Simulation summary

At the DFT-r2SCAN level, Y at the Si position in α-quartz SiO₂ (charge state -1) shows an O Bader charge (one atom, 3.9 Å from the defect center) of -1.61 e.